Relaxed structures from a DFT study of interstitial He at the 1/2⟨110⟩ edge dislocation in Au (Fm-3m)

They can include metastable forms and reference structures, such as a clean host or a free molecule. Learned potentials proposed many of the starting structures, and made any amorphous part.

The defect in the perfect supercell (Au288He), relaxed in PBEsol with the first 44 atoms held:
289
Lattice="23.0967 0 0 11.5484 21.2157 0 0 0 10.0012" pbc="T T T"
Au 5.774 0 0
Au 14.436 7.072 0
Au 17.323 7.072 0
Au 20.21 7.072 0
Au 17.323 14.144 0
Au 4.331 2.357 0.833
Au 7.218 2.357 0.833
Au 15.879 9.429 0.833
Au 18.766 9.429 0.833
Au 11.548 4.715 1.667
Au 23.097 4.715 1.667
Au 17.323 11.787 1.667
Au 17.323 18.858 1.667
Au 4.331 0 2.5
Au 7.218 0 2.5
Au 15.879 7.072 2.5
Au 18.766 7.072 2.5
Au 2.887 2.357 3.334
Au 5.774 2.357 3.334
Au 8.661 2.357 3.334
Au 17.323 9.429 3.334
Au 17.323 16.501 3.334
Au 5.774 0 5.001
Au 14.436 7.072 5.001
Au 17.323 7.072 5.001
Au 20.21 7.072 5.001
Au 17.323 14.144 5.001
Au 4.331 2.357 5.834
Au 7.218 2.357 5.834
Au 15.879 9.429 5.834
Au 18.766 9.429 5.834
Au 11.548 4.715 6.668
Au 23.097 4.715 6.668
Au 17.323 11.787 6.668
Au 17.323 18.858 6.668
Au 4.331 0 7.501
Au 7.218 0 7.501
Au 15.879 7.072 7.501
Au 18.766 7.072 7.501
Au 2.887 2.357 8.334
Au 5.774 2.357 8.334
Au 8.661 2.357 8.334
Au 17.323 9.429 8.334
Au 17.323 16.501 8.334
Au 8.659 0.001 0.001
Au 11.545 0.001 0.002
Au 5.765 7.059 0.009
Au 8.658 7.051 0.009
Au 23.095 7.069 0
Au 25.98 7.066 0.002
Au 8.585 14.172 0.068
Au 30.427 16.698 0.671
Au 1.445 2.358 0.833
Au 10.105 2.356 0.835
Au 12.991 2.358 0.832
Au 15.875 2.37 0.825
Au 18.767 2.372 0.824
Au 21.657 2.366 0.829
Au 7.196 9.404 0.846
Au 10.138 9.369 0.822
Au 13.004 9.421 0.831
Au 21.647 9.424 0.83
Au 24.53 9.415 0.829
Au 27.426 9.426 0.844
Au 10.13 16.497 0.835
Au 13.001 16.501 0.838
Au 15.88 16.503 0.833
Au 18.761 16.502 0.834
Au 21.64 16.502 0.834
Au 24.52 16.503 0.834
Au 27.405 16.521 0.821
Au 8.745 11.638 1.617
Au 2.885 4.712 1.668
Au 5.77 4.707 1.671
Au 8.66 4.705 1.672
Au 14.433 4.719 1.664
Au 17.321 4.722 1.662
Au 20.21 4.72 1.663
Au 25.955 11.747 1.651
Au 11.586 11.769 1.67
Au 14.45 11.782 1.667
Au 20.201 11.782 1.664
Au 23.078 11.775 1.659
Au 28.876 11.853 1.68
Au 11.558 18.864 1.66
Au 14.439 18.861 1.666
Au 20.206 18.861 1.667
Au 23.091 18.862 1.668
Au 25.976 18.871 1.668
Au 28.869 18.864 1.655
Au 31.787 18.908 1.679
He 29.264 15.158 1.889
Au 1.449 0.003 2.498
Au 10.103 0.002 2.501
Au 12.988 0.007 2.501
Au 15.876 0.025 2.485
Au 18.76 0.022 2.484
Au 21.665 0.017 2.499
Au 4.322 7.064 2.504
Au 7.213 7.055 2.509
Au 10.108 7.051 2.508
Au 12.993 7.072 2.502
Au 21.653 7.072 2.5
Au 24.538 7.069 2.502
Au 13.046 14.149 2.502
Au 15.892 14.146 2.501
Au 18.759 14.144 2.499
Au 21.618 14.143 2.497
Au 24.451 14.142 2.492
Au 27.256 14.078 2.521
Au 10.247 14.154 2.507
Au 7.57 13.797 2.709
Au 11.547 2.36 3.333
Au 14.432 2.371 3.329
Au 17.321 2.374 3.324
Au 20.212 2.369 3.325
Au 23.101 2.362 3.333
Au 5.76 9.408 3.329
Au 11.55 9.425 3.338
Au 14.436 9.428 3.336
Au 20.207 9.427 3.333
Au 23.092 9.426 3.332
Au 25.977 9.425 3.341
Au 11.553 16.523 3.34
Au 14.446 16.511 3.338
Au 20.202 16.506 3.336
Au 23.08 16.51 3.335
Au 25.971 16.505 3.324
Au 31.666 16.453 3.271
Au 8.668 9.382 3.351
Au 28.785 16.704 3.492
Au 4.327 4.711 4.169
Au 7.215 4.707 4.173
Au 10.105 4.708 4.173
Au 12.99 4.72 4.166
Au 15.878 4.722 4.163
Au 18.768 4.723 4.161
Au 21.656 4.719 4.165
Au 24.54 4.715 4.168
Au 10.098 11.784 4.17
Au 12.996 11.786 4.17
Au 15.881 11.785 4.169
Au 18.763 11.785 4.167
Au 21.645 11.784 4.163
Au 24.532 11.784 4.159
Au 27.431 11.776 4.176
Au 12.997 18.867 4.167
Au 15.881 18.862 4.168
Au 18.762 18.86 4.168
Au 21.642 18.863 4.169
Au 24.517 18.865 4.17
Au 30.347 18.911 4.163
Au 33.21 18.855 4.158
Au 27.361 18.963 4.187
Au 7.203 11.643 4.279
Au 28.879 14.175 4.896
Au 0.008 0.007 5
Au 2.89 0.003 5.001
Au 8.657 0.002 5.001
Au 11.537 0.006 5.003
Au 14.41 0.042 5.009
Au 17.323 0.029 4.991
Au 20.224 0.021 4.987
Au 5.767 7.057 5.008
Au 8.662 7.05 5.013
Au 11.547 7.073 5.006
Au 23.096 7.072 5.001
Au 25.981 7.071 5.004
Au 11.586 14.144 5.021
Au 14.451 14.146 5.009
Au 20.2 14.143 5.001
Au 23.074 14.144 5.004
Au 25.945 14.149 5.002
Au 8.74 14.155 5.123
Au 1.447 2.361 5.835
Au 10.102 2.357 5.835
Au 12.984 2.371 5.836
Au 15.879 2.373 5.829
Au 18.769 2.378 5.821
Au 21.657 2.365 5.829
Au 10.101 9.425 5.844
Au 12.991 9.43 5.832
Au 21.649 9.428 5.831
Au 24.534 9.425 5.833
Au 27.429 9.427 5.84
Au 10.125 16.522 5.805
Au 13.003 16.509 5.836
Au 15.882 16.505 5.837
Au 18.762 16.503 5.834
Au 21.641 16.506 5.836
Au 24.517 16.509 5.828
Au 30.322 16.503 5.832
Au 7.212 9.372 5.883
Au 27.385 16.51 5.879
Au 28.861 18.864 6.638
Au 31.767 18.875 6.646
Au 2.887 4.715 6.669
Au 5.771 4.707 6.671
Au 8.661 4.708 6.675
Au 14.436 4.718 6.665
Au 17.323 4.723 6.664
Au 20.212 4.721 6.664
Au 8.668 11.768 6.707
Au 11.551 11.786 6.667
Au 14.437 11.785 6.666
Au 20.205 11.785 6.665
Au 23.086 11.783 6.66
Au 25.968 11.774 6.658
Au 28.858 11.796 6.699
Au 11.554 18.867 6.666
Au 14.438 18.863 6.669
Au 20.204 18.861 6.669
Au 23.085 18.865 6.674
Au 25.965 18.872 6.68
Au 27.393 14.136 7.424
Au 1.446 0.003 7.5
Au 10.1 0.002 7.504
Au 12.984 0.005 7.505
Au 15.879 0.01 7.492
Au 18.766 0.041 7.468
Au 21.656 0.007 7.497
Au 4.329 7.069 7.505
Au 7.214 7.052 7.52
Au 10.104 7.068 7.509
Au 12.995 7.069 7.498
Au 21.652 7.072 7.5
Au 24.537 7.068 7.502
Au 13.006 14.146 7.508
Au 15.885 14.143 7.502
Au 18.763 14.145 7.5
Au 21.641 14.145 7.498
Au 24.522 14.143 7.502
Au 30.31 14.141 7.483
Au 10.126 14.142 7.558
Au 11.547 2.356 8.336
Au 14.434 2.36 8.331
Au 17.322 2.371 8.325
Au 20.214 2.37 8.328
Au 23.098 2.358 8.332
Au 11.557 9.424 8.327
Au 14.439 9.427 8.33
Au 20.206 9.427 8.332
Au 23.089 9.426 8.33
Au 25.972 9.415 8.334
Au 11.564 16.51 8.336
Au 14.441 16.505 8.337
Au 20.204 16.504 8.335
Au 23.084 16.505 8.334
Au 25.962 16.5 8.337
Au 28.865 16.505 8.335
Au 31.795 16.498 8.269
Au 5.769 9.42 8.35
Au 8.666 9.417 8.361
Au 30.312 18.958 9.092
Au 4.327 4.711 9.169
Au 7.214 4.706 9.174
Au 10.106 4.706 9.169
Au 12.994 4.71 9.164
Au 15.879 4.72 9.164
Au 18.767 4.721 9.163
Au 21.655 4.718 9.166
Au 24.538 4.711 9.168
Au 27.392 11.746 9.164
Au 7.226 11.773 9.19
Au 10.125 11.789 9.168
Au 13.003 11.783 9.166
Au 15.883 11.784 9.165
Au 18.763 11.785 9.166
Au 21.642 11.783 9.162
Au 24.521 11.784 9.158
Au 12.994 18.862 9.166
Au 15.881 18.86 9.168
Au 18.764 18.86 9.168
Au 21.648 18.861 9.171
Au 24.537 18.86 9.175
Au 27.429 18.869 9.156
Au 33.198 18.861 9.164
Au 28.802 14.077 9.844
Au 0.004 0.003 9.998
Au 2.889 0.002 10
Au 14.433 0.002 9.995
Au 17.316 0.023 9.993
Au 20.218 0.025 9.992
Au 11.558 7.054 9.996
Au 11.557 14.139 9.999
Au 14.447 14.142 9.998
Au 20.201 14.143 9.997
Au 23.08 14.141 9.989
Au 25.967 14.146 9.997

The defect in the perfect supercell (Au288He), relaxed in PBEsol with the first 48 atoms held:
289
Lattice="23.0967 0 0 11.5484 21.2157 0 0 0 10.0012" pbc="T T T"
Au 14.436 7.072 0
Au 17.323 7.072 0
Au 20.21 7.072 0
Au 23.097 7.072 0
Au 7.218 2.357 0.833
Au 18.766 9.429 0.833
Au 2.887 4.715 1.667
Au 5.774 4.715 1.667
Au 8.661 4.715 1.667
Au 11.548 4.715 1.667
Au 7.218 0 2.5
Au 15.879 7.072 2.5
Au 18.766 7.072 2.5
Au 21.653 7.072 2.5
Au 18.766 14.144 2.5
Au 5.774 2.357 3.334
Au 8.661 2.357 3.334
Au 17.323 9.429 3.334
Au 20.21 9.429 3.334
Au 4.331 4.715 4.167
Au 7.218 4.715 4.167
Au 10.105 4.715 4.167
Au 18.766 11.787 4.167
Au 18.766 18.858 4.167
Au 14.436 7.072 5.001
Au 17.323 7.072 5.001
Au 20.21 7.072 5.001
Au 23.097 7.072 5.001
Au 7.218 2.357 5.834
Au 18.766 9.429 5.834
Au 2.887 4.715 6.668
Au 5.774 4.715 6.668
Au 8.661 4.715 6.668
Au 11.548 4.715 6.668
Au 7.218 0 7.501
Au 15.879 7.072 7.501
Au 18.766 7.072 7.501
Au 21.653 7.072 7.501
Au 18.766 14.144 7.501
Au 5.774 2.357 8.334
Au 8.661 2.357 8.334
Au 17.323 9.429 8.334
Au 20.21 9.429 8.334
Au 4.331 4.715 9.168
Au 7.218 4.715 9.168
Au 10.105 4.715 9.168
Au 18.766 11.787 9.168
Au 18.766 18.858 9.168
Au 2.89 0.003 -0.001
Au 5.776 0.002 0
Au 8.659 0.001 0
Au 11.543 0.002 0.003
Au 14.431 -0.001 0.008
Au 5.769 7.069 0.002
Au 8.657 7.063 0.007
Au 11.548 7.065 0.003
Au 25.981 7.067 0.001
Au 8.67 14.127 0.023
Au 11.57 14.145 0.001
Au 14.448 14.139 -0.001
Au 30.247 16.431 0.678
Au 1.448 2.358 0.831
Au 4.333 2.359 0.833
Au 10.102 2.359 0.835
Au 12.988 2.357 0.836
Au 15.876 2.356 0.829
Au 18.76 2.374 0.828
Au 21.662 2.377 0.827
Au 7.208 9.416 0.843
Au 10.102 9.408 0.843
Au 13.004 9.41 0.83
Au 15.886 9.425 0.833
Au 21.65 9.426 0.833
Au 24.536 9.424 0.833
Au 27.422 9.422 0.835
Au 13.002 16.494 0.832
Au 15.891 16.498 0.831
Au 18.768 16.501 0.832
Au 21.645 16.5 0.829
Au 24.523 16.497 0.822
Au 27.411 16.5 0.83
Au 10.03 16.526 0.901
Au 31.87 19.049 1.507
Au 14.436 4.712 1.665
Au 17.319 4.722 1.661
Au 20.211 4.723 1.661
Au 23.1 4.72 1.665
Au 11.583 11.723 1.656
Au 8.64 11.76 1.68
Au 14.452 11.774 1.664
Au 17.328 11.783 1.667
Au 20.208 11.783 1.666
Au 23.089 11.779 1.663
Au 25.972 11.77 1.663
Au 28.869 11.781 1.678
Au 11.575 18.851 1.67
Au 14.446 18.857 1.672
Au 17.323 18.86 1.667
Au 20.204 18.859 1.667
Au 23.083 18.858 1.667
Au 25.962 18.858 1.668
Au 28.848 18.875 1.655
Au 1.454 0.004 2.494
Au 4.335 0.002 2.499
Au 10.101 0.002 2.5
Au 12.985 0.002 2.501
Au 15.871 0.008 2.503
Au 18.764 0 2.49
Au 21.682 0.045 2.514
Au 4.328 7.069 2.502
Au 7.213 7.065 2.505
Au 10.104 7.063 2.506
Au 12.995 7.063 2.502
Au 24.54 7.071 2.502
Au 10.191 13.992 2.452
Au 13.031 14.123 2.503
Au 15.895 14.136 2.5
Au 21.644 14.137 2.497
Au 24.521 14.13 2.493
Au 27.397 14.101 2.485
Au 30.32 14.207 2.514
He 30.704 17.51 2.727
Au 2.893 2.36 3.333
Au 11.545 2.358 3.334
Au 14.431 2.361 3.335
Au 17.319 2.376 3.32
Au 20.203 2.373 3.32
Au 23.108 2.37 3.334
Au 5.765 9.42 3.338
Au 8.657 9.411 3.343
Au 11.554 9.404 3.342
Au 14.438 9.425 3.335
Au 23.095 9.426 3.334
Au 25.98 9.425 3.336
Au 11.693 16.508 3.341
Au 14.49 16.504 3.336
Au 17.336 16.503 3.335
Au 20.203 16.5 3.333
Au 23.061 16.499 3.33
Au 25.893 16.497 3.326
Au 28.698 16.432 3.356
Au 9.015 16.152 3.541
Au 33.11 18.806 4.106
Au 12.991 4.713 4.167
Au 15.876 4.723 4.164
Au 18.765 4.724 4.16
Au 21.655 4.721 4.161
Au 24.543 4.717 4.167
Au 10.114 11.737 4.184
Au 7.204 11.763 4.162
Au 12.995 11.778 4.171
Au 15.88 11.784 4.169
Au 21.65 11.783 4.166
Au 24.534 11.781 4.166
Au 27.42 11.78 4.175
Au 12.997 18.878 4.174
Au 15.89 18.867 4.172
Au 21.645 18.862 4.169
Au 24.522 18.865 4.168
Au 27.414 18.859 4.158
Au 30.228 19.058 4.328
Au 2.893 0.007 5
Au 5.776 0.003 5.002
Au 8.657 0.002 5.001
Au 11.537 0.004 5.002
Au 14.411 0.004 5.005
Au 20.243 0.048 4.998
Au 17.254 0.101 5.022
Au 5.77 7.068 5.003
Au 8.659 7.064 5.007
Au 11.551 7.063 5.007
Au 25.982 7.07 5.002
Au 11.543 14.138 5.004
Au 14.44 14.141 5.004
Au 17.325 14.142 5.003
Au 20.207 14.141 5
Au 23.088 14.14 4.997
Au 25.975 14.139 4.993
Au 28.875 14.131 5.01
Au 11.557 21.209 4.993
Au 8.647 13.998 5.112
Au 30.323 16.529 5.73
Au 1.451 2.36 5.834
Au 4.334 2.36 5.834
Au 10.101 2.36 5.835
Au 12.98 2.361 5.837
Au 15.852 2.395 5.845
Au 18.766 2.381 5.827
Au 21.668 2.373 5.823
Au 7.211 9.413 5.841
Au 10.107 9.406 5.847
Au 12.993 9.428 5.839
Au 15.88 9.428 5.834
Au 21.651 9.427 5.834
Au 24.537 9.427 5.835
Au 27.423 9.426 5.838
Au 15.896 16.502 5.842
Au 18.769 16.501 5.836
Au 21.644 16.499 5.834
Au 24.517 16.499 5.838
Au 27.388 16.504 5.837
Au 13.031 16.499 5.855
Au 10.184 16.509 5.956
Au 11.57 18.876 6.639
Au 14.427 4.726 6.672
Au 17.321 4.724 6.666
Au 20.212 4.728 6.658
Au 23.099 4.718 6.665
Au 8.656 11.728 6.716
Au 11.546 11.78 6.678
Au 14.436 11.785 6.666
Au 17.324 11.785 6.668
Au 20.207 11.784 6.666
Au 23.091 11.782 6.664
Au 25.976 11.78 6.666
Au 28.872 11.782 6.674
Au 14.447 18.865 6.67
Au 17.326 18.862 6.671
Au 20.205 18.86 6.668
Au 23.084 18.862 6.669
Au 25.96 18.864 6.662
Au 28.828 18.864 6.714
Au 31.766 18.856 6.667
Au 1.449 0.006 7.5
Au 4.334 0.004 7.503
Au 10.099 0.003 7.503
Au 12.98 0.006 7.508
Au 15.859 0.01 7.515
Au 18.756 0.001 7.473
Au 21.663 0.012 7.481
Au 4.329 7.07 7.502
Au 7.214 7.065 7.505
Au 10.104 7.065 7.509
Au 12.99 7.075 7.505
Au 24.539 7.07 7.501
Au 10.113 14.123 7.54
Au 12.996 14.141 7.501
Au 15.881 14.141 7.5
Au 21.648 14.14 7.498
Au 24.529 14.138 7.493
Au 27.411 14.129 7.492
Au 30.302 14.151 7.532
Au 2.889 2.359 8.334
Au 11.543 2.36 8.338
Au 14.427 2.361 8.34
Au 17.322 2.363 8.327
Au 20.209 2.392 8.305
Au 23.1 2.361 8.332
Au 5.771 9.425 8.338
Au 11.548 9.426 8.343
Au 14.44 9.427 8.332
Au 23.094 9.425 8.333
Au 25.979 9.423 8.335
Au 14.45 16.502 8.342
Au 17.329 16.5 8.336
Au 20.207 16.501 8.334
Au 23.084 16.501 8.332
Au 25.965 16.498 8.336
Au 28.837 16.49 8.259
Au 31.754 16.495 8.317
Au 8.658 9.408 8.354
Au 11.57 16.497 8.392
Au 33.239 18.852 9.104
Au 12.991 4.715 9.17
Au 15.877 4.716 9.167
Au 18.764 4.722 9.162
Au 21.657 4.722 9.164
Au 24.542 4.713 9.167
Au 7.213 11.776 9.184
Au 10.11 11.773 9.195
Au 13.002 11.78 9.162
Au 15.884 11.783 9.165
Au 21.649 11.782 9.165
Au 24.531 11.781 9.163
Au 27.414 11.771 9.167
Au 13.008 18.865 9.171
Au 15.885 18.861 9.17
Au 21.647 18.861 9.168
Au 24.527 18.861 9.168
Au 27.404 18.854 9.172
Au 30.308 18.858 9.169
Au 20.208 0.094 9.928
Au 17.324 0.006 9.991
Au 23.094 0 9.998
Au 17.326 14.141 9.999
Au 20.207 14.141 9.999
Au 23.086 14.138 9.995
Au 25.964 14.139 9.991
Au 28.835 14.101 9.998

The defect in the perfect supercell (Au288He), relaxed in PBEsol with the first 44 atoms held:
289
Lattice="23.0967 0 0 11.5484 21.2157 0 0 0 10.0012" pbc="T T T"
Au 17.323 7.072 0
Au 20.21 7.072 0
Au 4.331 2.357 0.833
Au 7.218 2.357 0.833
Au 10.105 2.357 0.833
Au 18.766 9.429 0.833
Au 18.766 16.501 0.833
Au 2.887 4.715 1.667
Au 11.548 4.715 1.667
Au 7.218 0 2.5
Au 15.879 7.072 2.5
Au 18.766 7.072 2.5
Au 21.653 7.072 2.5
Au 18.766 14.144 2.5
Au 5.774 2.357 3.334
Au 8.661 2.357 3.334
Au 17.323 9.429 3.334
Au 20.21 9.429 3.334
Au 12.992 4.715 4.167
Au 24.54 4.715 4.167
Au 18.766 11.787 4.167
Au 18.766 18.858 4.167
Au 17.323 7.072 5.001
Au 20.21 7.072 5.001
Au 4.331 2.357 5.834
Au 7.218 2.357 5.834
Au 10.105 2.357 5.834
Au 18.766 9.429 5.834
Au 18.766 16.501 5.834
Au 2.887 4.715 6.668
Au 11.548 4.715 6.668
Au 7.218 0 7.501
Au 15.879 7.072 7.501
Au 18.766 7.072 7.501
Au 21.653 7.072 7.501
Au 18.766 14.144 7.501
Au 5.774 2.357 8.334
Au 8.661 2.357 8.334
Au 17.323 9.429 8.334
Au 20.21 9.429 8.334
Au 12.992 4.715 9.168
Au 24.54 4.715 9.168
Au 18.766 11.787 9.168
Au 18.766 18.858 9.168
Au 0.007 0.005 0
Au 2.892 0.002 0.002
Au 5.777 0.002 0.001
Au 8.661 0.001 0
Au 11.549 0 0.002
Au 5.772 7.051 0.012
Au 8.662 7.056 0.003
Au 25.98 7.066 0.003
Au 11.572 14.137 0.004
Au 17.328 14.142 -0.001
Au 25.964 14.125 0.03
Au 27.354 16.491 0.717
Au 1.446 2.359 0.833
Au 12.993 2.358 0.829
Au 15.878 2.379 0.821
Au 18.773 2.372 0.826
Au 21.657 2.359 0.83
Au 7.218 9.399 0.841
Au 10.132 9.386 0.822
Au 13.004 9.424 0.83
Au 15.884 9.428 0.832
Au 21.65 9.427 0.833
Au 24.532 9.424 0.833
Au 27.412 9.408 0.844
Au 10.142 16.497 0.829
Au 13.014 16.502 0.828
Au 15.889 16.502 0.833
Au 21.639 16.5 0.826
Au 24.505 16.502 0.813
Au 30.307 16.469 0.939
Au 8.732 11.678 1.643
Au 28.886 18.999 1.557
Au 5.773 4.707 1.672
Au 8.662 4.707 1.67
Au 14.434 4.722 1.662
Au 17.325 4.722 1.661
Au 20.214 4.718 1.665
Au 23.098 4.715 1.666
Au 28.836 11.731 1.668
Au 11.574 11.781 1.662
Au 14.447 11.783 1.664
Au 17.327 11.784 1.667
Au 20.208 11.783 1.666
Au 23.092 11.779 1.667
Au 25.975 11.791 1.675
Au 11.556 18.862 1.673
Au 14.444 18.861 1.67
Au 17.326 18.86 1.667
Au 20.208 18.86 1.665
Au 23.093 18.86 1.664
Au 25.991 18.863 1.664
Au 31.754 18.87 1.655
Au 30.403 13.931 2.33
Au 1.449 0.004 2.501
Au 4.334 0.003 2.501
Au 10.104 0.002 2.498
Au 12.99 0.006 2.496
Au 15.872 0.047 2.483
Au 18.78 0.022 2.504
Au 21.66 0.006 2.492
Au 4.329 7.062 2.508
Au 7.219 7.055 2.51
Au 10.108 7.06 2.505
Au 12.993 7.071 2.501
Au 24.537 7.069 2.501
Au 10.116 14.142 2.508
Au 13.009 14.137 2.498
Au 15.887 14.14 2.498
Au 21.643 14.135 2.496
Au 24.536 14.123 2.494
Au 27.521 14.193 2.562
Au 28.523 16.848 3.137
Au 2.888 2.36 3.333
Au 11.547 2.359 3.331
Au 14.432 2.379 3.325
Au 17.328 2.375 3.325
Au 20.218 2.366 3.329
Au 23.1 2.361 3.331
Au 5.781 9.408 3.349
Au 8.664 9.405 3.349
Au 11.552 9.423 3.332
Au 14.438 9.429 3.332
Au 23.092 9.427 3.335
Au 25.973 9.415 3.334
Au 11.638 16.504 3.34
Au 14.471 16.503 3.336
Au 17.33 16.501 3.334
Au 20.198 16.499 3.333
Au 23.045 16.497 3.332
Au 25.843 16.492 3.327
Au 31.932 16.572 3.312
He 29.933 15.473 3.922
Au 4.33 4.71 4.17
Au 7.219 4.707 4.171
Au 10.106 4.711 4.169
Au 15.881 4.724 4.162
Au 18.77 4.722 4.163
Au 21.656 4.718 4.166
Au 27.4 11.74 4.154
Au 7.219 11.784 4.178
Au 10.112 11.776 4.163
Au 12.998 11.784 4.165
Au 15.883 11.784 4.167
Au 21.649 11.784 4.168
Au 24.531 11.781 4.173
Au 30.311 18.797 4.154
Au 13.011 18.871 4.174
Au 15.888 18.864 4.17
Au 21.638 18.864 4.168
Au 24.503 18.876 4.165
Au 33.233 18.902 4.182
Au 27.342 19.009 4.217
Au 0.012 0.017 5.004
Au 2.895 0.006 5.003
Au 5.776 0.002 5.002
Au 8.656 0.003 5
Au 11.534 0.009 5.003
Au 17.344 0.026 4.988
Au 20.211 0.005 4.989
Au 14.402 0.062 5.012
Au 5.774 7.059 5.009
Au 8.665 7.06 5.009
Au 11.549 7.072 5.002
Au 14.436 7.074 4.998
Au 23.095 7.072 5.001
Au 25.98 7.065 5.003
Au 8.686 14.124 5.011
Au 11.57 14.143 4.997
Au 14.449 14.144 4.999
Au 17.328 14.143 5
Au 20.209 14.142 5.001
Au 23.087 14.145 4.996
Au 25.958 14.149 4.997
Au 28.759 13.954 5.162
Au 1.447 2.363 5.834
Au 12.983 2.375 5.839
Au 15.883 2.378 5.825
Au 18.776 2.37 5.824
Au 21.658 2.364 5.832
Au 7.224 9.408 5.841
Au 10.108 9.427 5.838
Au 12.996 9.429 5.83
Au 15.882 9.428 5.832
Au 21.651 9.428 5.835
Au 24.537 9.427 5.836
Au 27.42 9.407 5.841
Au 10.12 16.5 5.837
Au 13.008 16.505 5.845
Au 15.888 16.502 5.838
Au 21.643 16.503 5.837
Au 24.532 16.506 5.837
Au 27.499 16.475 5.769
Au 30.377 16.565 5.979
Au 28.863 18.873 6.645
Au 5.774 4.709 6.671
Au 8.662 4.71 6.671
Au 14.435 4.723 6.667
Au 17.326 4.723 6.661
Au 20.214 4.718 6.666
Au 23.099 4.719 6.667
Au 28.873 11.69 6.741
Au 8.66 11.777 6.677
Au 11.552 11.786 6.658
Au 14.441 11.784 6.663
Au 17.326 11.785 6.667
Au 20.208 11.785 6.667
Au 23.094 11.783 6.668
Au 25.987 11.785 6.67
Au 11.567 18.862 6.676
Au 14.447 18.863 6.673
Au 17.326 18.86 6.669
Au 20.206 18.861 6.67
Au 23.086 18.862 6.669
Au 25.963 18.856 6.667
Au 31.792 18.897 6.669
Au 1.452 0.004 7.505
Au 4.335 0.003 7.503
Au 10.101 0.002 7.504
Au 12.983 0.005 7.508
Au 15.875 0.013 7.474
Au 18.771 0.009 7.484
Au 21.665 0.014 7.501
Au 4.327 7.061 7.506
Au 7.22 7.058 7.509
Au 10.107 7.069 7.503
Au 12.994 7.072 7.498
Au 24.538 7.072 7.502
Au 10.129 14.146 7.495
Au 13.005 14.141 7.499
Au 15.885 14.141 7.5
Au 21.648 14.14 7.499
Au 24.524 14.136 7.499
Au 30.321 14.141 7.498
Au 27.389 14.148 7.565
Au 2.889 2.359 8.334
Au 11.546 2.36 8.337
Au 14.436 2.362 8.327
Au 17.326 2.377 8.315
Au 20.212 2.36 8.33
Au 23.1 2.362 8.333
Au 8.662 9.419 8.342
Au 11.557 9.424 8.327
Au 14.441 9.427 8.33
Au 23.095 9.427 8.335
Au 25.98 9.423 8.337
Au 11.566 16.503 8.332
Au 14.448 16.501 8.336
Au 17.326 16.501 8.335
Au 20.204 16.502 8.333
Au 23.084 16.5 8.328
Au 25.965 16.503 8.281
Au 5.775 9.39 8.365
Au 28.876 16.505 8.351
Au 31.79 16.511 8.404
Au 30.327 18.849 9.136
Au 27.42 18.877 9.129
Au 4.329 4.71 9.17
Au 7.218 4.706 9.171
Au 10.105 4.711 9.168
Au 15.88 4.721 9.161
Au 18.77 4.721 9.164
Au 21.654 4.715 9.166
Au 7.228 11.782 9.195
Au 10.126 11.773 9.153
Au 13.004 11.781 9.16
Au 15.885 11.784 9.165
Au 21.651 11.782 9.166
Au 24.535 11.78 9.168
Au 27.418 11.771 9.187
Au 13.003 18.862 9.174
Au 15.884 18.861 9.17
Au 21.651 18.86 9.169
Au 24.538 18.86 9.168
Au 33.217 18.871 9.175
Au 14.439 0.005 9.991
Au 20.208 0.003 9.994
Au 17.329 0.056 9.953
Au 11.557 7.06 9.997
Au 14.439 7.072 10
Au 23.093 7.069 10
Au 8.705 14.137 9.95
Au 14.448 14.14 9.998
Au 20.207 14.14 9.998
Au 23.086 14.137 9.999
Au 28.862 14.142 9.999
